DFT results

Crystal  Case  Theory  Remark  Result
Si-Si bond scission by OH⁻(aq) in Si(OSiH3)3-SiH3 (a molecular model of Si under native oxide)  with 3 extra explicit water molecules and 1 M etchant, via an associative route  LC-ωPBE-D3(BJ)/SMD//B3LYP-D4  this method missed its lab check  ΔG‡ at 25 °C (maximum rise in G from the reactants or any prior minimum) 49.2 kJ mol⁻¹; log10(k_Eyring/s⁻¹) per bond at 25 °C with 1 mol/L etchant 4.2
adsorbed CH4 on Ir(111)  -  detailed balance with unit sticking on optB88-vdW//rev-vdW-DF2  the same calculation in rev-vdW-DF2 missed its lab check on binding energies  log10 of the desorption rate constant in s⁻¹ at 200 °C 11.0; log10 of the desorption rate constant in s⁻¹ at 300 °C 11.1; log10 of the desorption rate constant in s⁻¹ at 400 °C 11.2
interstitial O in a stack of amorphous ZrO2 between Pt(111) electrodes  3.7 Å inside the electrode from interface 1, 9.9×10¹³ per cm²  DFT (r2SCAN)  one site in one model; only its sign was checked against measurements  electron injection barrier shift (positive = EWF increase) -0.11 eV
GaMe3 adsorbed on Si(100)-(2×1), with one H on each dimer atom  associative (non-dissociative) adsorption at 0.85 nm⁻²  r2SCAN+rVV10  at best metastable, as a reacted form is lower in r2SCAN+rVV10  surface preparation energy (distortion to the adsorption geometry) 0.02 eV; E(adsorbate in adsorbed geometry) − E(relaxed free adsorbate) 0.02 eV; E_int between the deformed adsorbate and surface -0.51 eV; E_c^nl contribution to E_ads -0.30 eV